Calculated properties

1. N on Si's site with added H near the interface of nitrided SiO2 on 4H-SiC(11-20), interface 1, depth 2.3 Å on the 4H-SiC side: TASK (remark: one site in one model; the passivant doesn't stay bonded at the defect; includes a wider rearrangement of the stack; its depth differs with its charge; the same calculation in HSE06 missed its lab check) (+2/0) charge transition level above the VBM of 4H-SiC 0.65 eV